## Ni1 Si3 Zr1 (Cmmm, orthorhombic), at 12 GPa
DFT-r2SCAN results
atomic volume: 14.0 Å^3/atom